Calculated properties

We ran r²SCAN+rVV10 shifted to the HSE06 gap on Cl7NpRb3 (Cm) and found that its onset of direct absorption at 1 per μm is 3.02 eV, its calculated onset above band gap is 0.06 eV, its onset of direct absorption at 10 per μm is 4.53 eV, its direct absorption at 589 nm is 0.00 per μm and its efficiency of an ideal solar cell 0.5 μm thick by direct absorption is 3.6 %.

When MgO4Te (P2_1/c) is calculated with r²SCAN shifted to the HSE06 gap, the onset of direct absorption at 1 per μm is 3.67 eV, the calculated onset above band gap is 0.37 eV, the onset of direct absorption at 10 per μm is 5.01 eV, the direct absorption at 589 nm is 0.00 per μm and the efficiency of an ideal solar cell 0.5 μm thick by direct absorption is 0.6 %.

When samarium orthoborate (P-1) is calculated with r²SCAN shifted to the HSE06 gap (remark: 4f levels left out), the onset of direct absorption at 1 per μm is 7.16 eV, the calculated onset above band gap is 0.19 eV, the onset of direct absorption at 10 per μm is 7.62 eV, the direct absorption at 589 nm is 0.00 per μm and the efficiency of an ideal solar cell 0.5 μm thick by direct absorption is 0.0 %.

We ran r²SCAN shifted to the HSE06 gap on CsH5Rb2Zn (I4/mcm) and found that its onset of direct absorption at 1 per μm is 4.00 eV, its calculated onset above band gap is 0.12 eV, its onset of direct absorption at 10 per μm is 5.14 eV, its direct absorption at 589 nm is 0.00 per μm and its efficiency of an ideal solar cell 0.5 μm thick by direct absorption is 0.0 %.

We ran r²SCAN+rVV10 shifted to the HSE06 gap on CsTlPb2Br6 (R3) and found that its onset of direct absorption at 1 per μm is 2.96 eV, its calculated onset above band gap is 0.03 eV, its onset of direct absorption at 10 per μm is 3.50 eV, its direct absorption at 589 nm is 0.00 per μm and its efficiency of an ideal solar cell 0.5 μm thick by direct absorption is 4.8 %.

We ran r²SCAN shifted to the HSE06 gap on Li3Al(BO3)2 (P-1) and found that its onset of direct absorption at 1 per μm is 7.38 eV, its calculated onset above band gap is 0.48 eV, its onset of direct absorption at 10 per μm is 8.69 eV, its direct absorption at 589 nm is 0.00 per μm and its efficiency of an ideal solar cell 0.5 μm thick by direct absorption is 0.0 %.

When O5PbSr4 (I4) is calculated with r²SCAN shifted to the HSE06 gap, the onset of direct absorption at 1 per μm is 4.04 eV, the calculated onset above band gap is 0.27 eV, the onset of direct absorption at 10 per μm is 4.06 eV, the direct absorption at 589 nm is 0.00 per μm and the efficiency of an ideal solar cell 0.5 μm thick by direct absorption is 0.0 %.

We ran r²SCAN shifted to the HSE06 gap on barium zinc fluoride (Cmc2_1) and found that its onset of direct absorption at 1 per μm is 8.36 eV, its calculated onset above band gap is 1.22 eV, its onset of direct absorption at 10 per μm is 8.81 eV, its direct absorption at 589 nm is 0.00 per μm and its efficiency of an ideal solar cell 0.5 μm thick by direct absorption is 0.0 %.

We ran r²SCAN shifted to the HSE06 gap on copper oxoselenite (P2_1/c) and found that its onset of direct absorption at 1 per μm is 3.58 eV, its calculated onset above band gap is 0.12 eV, its onset of direct absorption at 10 per μm is 3.85 eV, its direct absorption at 589 nm is 0.00 per μm and its efficiency of an ideal solar cell 0.5 μm thick by direct absorption is 0.9 %.

When MgTeCl6 (C2/m) is calculated with r²SCAN shifted to the HSE06 gap + SOC, the onset of direct absorption at 1 per μm is 3.38 eV, the calculated onset above band gap is 0.27 eV, the onset of direct absorption at 10 per μm is 3.45 eV, the direct absorption at 589 nm is 0.00 per μm and the efficiency of an ideal solar cell 0.5 μm thick by direct absorption is 1.7 %.

We ran r²SCAN shifted to the HSE06 gap on ErO2SeY (P3m1) (remark: 4f levels left out) and found that its onset of direct absorption at 1 per μm is 4.10 eV, its calculated onset above band gap is 0.93 eV, its onset of direct absorption at 10 per μm is 4.85 eV, its direct absorption at 589 nm is 0.00 per μm and its efficiency of an ideal solar cell 0.5 μm thick by direct absorption is 0.2 %.

When Li3AlGeO5 (Pna21) is calculated with r²SCAN shifted to the HSE06 gap, the onset of direct absorption at 1 per μm is 6.12 eV, the calculated onset above band gap is 0.07 eV, the onset of direct absorption at 10 per μm is 7.03 eV, the direct absorption at 589 nm is 0.00 per μm and the efficiency of an ideal solar cell 0.5 μm thick by direct absorption is 0.0 %.

We ran r²SCAN+U shifted to the HSE06 gap on 3R-silver chromium dioxide and found that its onset of direct absorption at 1 per μm is 3.76 eV, its calculated onset above band gap is 0.62 eV, its onset of direct absorption at 10 per μm is 3.85 eV, its direct absorption at 589 nm is 0.00 per μm and its efficiency of an ideal solar cell 0.5 μm thick by direct absorption is 0.3 %.

We ran r²SCAN shifted to the HSE06 gap on defect chalcopyrite cadmium gallium sulfide and found that its onset of direct absorption at 1 per μm is 3.33 eV, its calculated onset above band gap is 0.03 eV, its onset of direct absorption at 10 per μm is 4.22 eV, its direct absorption at 589 nm is 0.00 per μm and its efficiency of an ideal solar cell 0.5 μm thick by direct absorption is 2.0 %.

When Am3BiO14Sn4 (R-3m) is calculated with r²SCAN shifted to the HSE06 gap, the onset of direct absorption at 1 per μm is 3.12 eV, the calculated onset above band gap is 0.14 eV, the onset of direct absorption at 10 per μm is 3.25 eV, the direct absorption at 589 nm is 0.00 per μm and the efficiency of an ideal solar cell 0.5 μm thick by direct absorption is 3.1 %.

When CsIn2CrF6 (Pnnm) is calculated with r²SCAN+U shifted to the HSE06 gap, the onset of direct absorption at 1 per μm is 3.91 eV, the calculated onset above band gap is 0.17 eV, the onset of direct absorption at 10 per μm is 4.77 eV, the direct absorption at 589 nm is 0.00 per μm and the efficiency of an ideal solar cell 0.5 μm thick by direct absorption is 0.1 %.